DFT results

With DFT (r2SCAN), we obtain for C15b MgNdNi4 (remark: 4f moments left out) a maximum atomic magnetic moment μ_max of 0.22 Bohr magnetons, a μ_0M_s of 0.09 T, an unsigned degree of spin polarisation at E_F of 49 % and a ferromagnetic stabilization energy relative to the lowest competing magnetic order of 6 meV per magnetic atom.
Calculations on Li5N3Si (C2/m) with DFT (r2SCAN) yield a magnetization M of 0.00 μB/atom.